Calculated properties

Compound; Symmetry; Method; Average volume per atom [Å3/atom]
trigonal Pb5CdSe3Te3; No. 156; MACE-MPA-0 (machine-learned potential); 31.5